SrGeP$_{2}$ [I$\bar{4}$2d, no. 122] by HSE06 → calculated band gap 1.3 eV